DFT results

chalcopyrite MgSiP<sub>2</sub>, +0.75% shear strain between [100] and [001] | r²SCAN | total (electronic + ionic) dielectric constant 10.1